Task: estimate the DFT (r2SCAN) result for Tl3Np2O7 (thallium neptunium oxide) (space group P-1).
Answer: formation enthalpy -2.3 eV/atom

Q: What does r²SCAN+rVV10 give for BaAg2AsS4 (space group I222)?
A: The formation enthalpy is -0.7 eV/atom.